First-principles data

Crystal & Case & Theory & Shortest nonbonded H···Cu distance between adsorbate H and surface Cu [angstrom] & Largest change in Cr-C bond length on adsorption [angstrom] \\
\hline
CrCp2 adsorbed on bare Cu(111) & molecular adsorption, coverage 1.14 nm⁻² & r2SCAN+rVV10 & 2.71 & 0.052 \\